We ran optPBE-vdW on monoclinic Cl4 O1 Ru1 Tl1 (space group C2/m) (remark: doubtful: it includes the strain energy of another functional's geometry) and found that its E<sub>form</sub> is -1.0 eV/atom. We ran AM05 on orthorhombic Co2 Mo1 Nb1 Si2 (space group Pmn2<sub>1</sub>) (remark: doubtful: it includes the strain energy of another functional's geometry) and found that its E<sub>form</sub> is -0.7 eV/atom. We ran r2SCAN+rVV10 on neutral antisite Hf on the Zn sublattice (site 3 of 4) in monoclinic Hf1 Nb1 Zn8 Zr2 (space group Cm) (calculated in a cell of 36 atoms) and found that its N(E) within ~0.4 eV of E<sub>F</sub> is 0.802 states/eV per atom. When the (010) facet of monoclinic La6 P1 Sb5 (space group C2/m) (d<sub>slab</sub> = 20.3 Å) is calculated with DFT (LDA), the calculated E<sub>gap</sub> is 0.0 eV. We ran DFT (LDA) on tetragonal Co1 Ni1 Pt2 (space group I4/mmm) and found that its N(E) within ~0.2 eV of E<sub>F</sub> is 1.418 states/eV per atom, its average v<sub>F</sub> is 2.822 10⁵ m/s, its spin polarisation in the vicinity of the Fermi level is -45.53 % and its largest on-site spin moment is 1.821 Bohr magnetons. We ran DFT-r2SCAN on hexagonal Al1 Co6 Ta1 (space group P-6m2) and found that its N(E) within ~0.4 eV of E<sub>F</sub> is 0.962 states/eV per atom, its spin polarisation in the vicinity of the Fermi level is -66.90 % and its largest on-site spin moment is 1.363 Bohr magnetons. When a Cs-for-Ba substitution in cubic BaMoO<sub>3</sub> (1 in every 8 substituted) is calculated with DFT-r2SCAN, the a is 4.039 Å, the average nearest-neighbor distance at the 12-coordinate dopant site is 2.914 Å and the volumetric strain based on volume per atom is 0.105 %. We ran DFT-PBEsol on Mg4La2PtCu (space group Amm2) and found that its Debye temperature (elastic) is 262.9 K. We ran DFT-PBEsol on hexagonal Ag3 In2 La1 (space group P6<sub>3</sub>/mmc) and found that its volume is 22 Å³ per atom. We ran vdW-DF2 on Ta3NiS6 (space group P6322) and found that its N(E) within ~0.4 eV of E<sub>F</sub> is 0.491 states/eV per atom, its spin polarisation in the vicinity of the Fermi level is 3.22 % and its largest on-site spin moment is 0.723 Bohr magnetons. We ran DFT-HSE06 on the (100) surface of AgCl (space group P42/mnm) (10.6 Å film) and found that its E<sub>vac</sub> − E<sub>VBM</sub> is 7.0 eV. In experiments on AgCl (Fm-3m), the ionisation energy is 6 eV (photoemission threshold). When six-layer hexagonal barium ruthenium trioxide is calculated with DFT-r2SCAN, the a is 5.716 Å and the c is 14.00 Å. When it is measured, a = 5.71, c = 14 Å (6H, ceramic). When orthorhombic Bi1 Si2 Ti5 (space group Fmmm) is calculated with DFT (LDA), the N(E) within ~0.4 eV of E<sub>F</sub> is 1.069 states/eV per atom. When a Br-for-Se substitution in triclinic Cd6 Se1 Te5 (space group P1) (1 in every 4 substituted) is calculated with DFT-HSE06 (remark: doubtful: it includes the strain energy of another functional's geometry), the energy of substitution is 1.0 eV. When a neutral Mn vacancy in MnIr3Al2 (space group P4/mmm) (24-atom cell, from the pure elements) is calculated with LAK (remark: doubtful: it includes the strain energy of another functional's geometry), the ΔE<sub>f</sub> is 2.5 eV. We ran r2SCAN+rVV10 on the (100) facet of tetragonal Fe1 P1 Pd1 (space group P4/nmm) (d<sub>slab</sub> = 9.0 Å) and found that its vacuum work function is 5.0 eV. When the (10-11) surface of Ag4In (space group R-3m) (7.7 Å film) is calculated with DFT-HSE06 (remark: doubtful: it includes the strain energy of another functional's geometry), the surface energy is 0.6 J m-2. We ran vdW-DF on the (10-10) facet of hexagonal Cu1 Ge1 Sc1 (space group P-62m) (d<sub>slab</sub> = 22.3 Å) and found that its N(E) within ~0.2 eV of E<sub>F</sub> is 0.219 states/eV per atom. We ran DFT-HSE06 on a Tl-for-Ga substitution in tetragonal Ga2 Sc1 Zn2 (space group I4/mmm) (1 in every 10 substituted) and found that its N(E) within ~0.4 eV of E<sub>F</sub> is 0.208 states/eV per atom. We ran DFT-r2SCAN on an In-for-Sb substitution in tetragonal Ca1 P2 Pt7 Sb2 (space group I4/mmm) (1 in every 4 substituted) and found that its energy of substitution is 0.0 eV. When monoclinic Bi3 K6 Na6 Sb1 (space group Cm) is calculated with WC (remark: doubtful: it includes the strain energy of another functional's geometry), the energy of mixing ΔE<sub>mix</sub> (reference states: K<sub>3</sub>Na<sub>3</sub>Bi<sub>2</sub> and K<sub>3</sub>Na<sub>3</sub>Sb<sub>2</sub>, both in space group P3m1) is 1.354 meV atom⁻¹. When the (311) facet of CaF2-type platinum dialuminide (d<sub>slab</sub> = 3.6 Å) is calculated with DFT-r2SCAN, the N(E) within ~0.2 eV of E<sub>F</sub> is 0.645 states/eV per atom. We ran DFT (LDA) on Rb2Na2Cd2TeSe3 (space group Pm) (remark: doubtful: it includes the strain energy of another functional's geometry) and found that its E<sub>form</sub> is -0.9 eV/atom. We ran DFT-r2SCAN on the (010) surface of La3Al4Ge2 (space group C2/m) (4.3 Å film) (remark: doubtful: it includes the strain energy of another functional's geometry) and found that its surface energy is 1.2 J m-2. When Fr3Bi (space group I4/mmm) is calculated with DFT-HSE06, the volume is 56 Å³ per atom. When orthorhombic Ag1 Cu1 S4 Sb2 (space group Pmn2<sub>1</sub>) is calculated with PET-MAD-S 1.6 (machine-learned potential), the VRH shear modulus G is 18.34 GPa, the E<sub>VRH</sub> is 47.33 GPa, the max. Γ phonon freq. (computed cell) is 331.0 cm^-1, the energy of mixing ΔE<sub>mix</sub> (reference states: CuSbS<sub>2</sub> and AgSbS<sub>2</sub>, both in space group Pnma) is 5.538 meV atom⁻¹, the VRH Poisson's ratio is 0.291 and the longitudinal acoustic velocity (polycrystalline average) is 3.515 km s⁻¹. We ran DFT-r2SCAN on a neutral Sr interstitial in SrSnS3 (space group Cmcm) (30-atom cell) and found that its maximum host-atom displacement Δr<sub>max</sub> is 0.523 Å. We ran DFT-PBEsol on the (010) facet of Rh2O3(II)-type diindium trioxide (d<sub>slab</sub> = 5.5 Å) and found that its surface energy is 1.4 J m-2. We ran DFT-HSE06 on monoclinic Ag1 Rb1 S3 (space group C2/c) and found that its calculated minimum direct band gap is 2.658 eV. We ran DFT-r2SCAN on orthorhombic Cu1 Ti2 V2 (space group Fmmm) and found that its volume is 14 Å³ per atom. We ran DFT-r2SCAN on tetragonal Mg2 N1 Sn1 Y1 (space group P4/mmm) and found that its a is 4.413 Å and its c is 4.746 Å. We ran DFT-HSE06 on the (110) facet of tetragonal Bi4 Sc5 Se1 (space group I4/mmm) (d<sub>slab</sub> = 11.7 Å) and found that its calculated E<sub>gap</sub> is 0.0 eV.